Simulation summary

| compound | case | theory | Bader charge on the reacting Cu atom in the transition state [e] | Bader charge on the reacting S atom in the transition state [e] | Bader charge on the reacting Hf atom in the transition state [e] | Bader charge on the reacting N atom in the transition state [e] |
|---|---|---|---|---|---|---|
| bare Cu(111) surface | reaction [C4H9S]* + Hf(NMe2)4 → NMe2* + [C4H9S]Hf(NMe2)3* (Hf(NMe2)4 = tetrakis(dimethylamido)hafnium) at a full inhibitor layer of diethyl sulfide (bound by Et2S → C4H9S* + ½ H2; 2.7 per nm²), surface cell area 1.48 nm² | r2SCAN+rVV10 | 0.19 | -0.24 | 2.35 | -1.12 |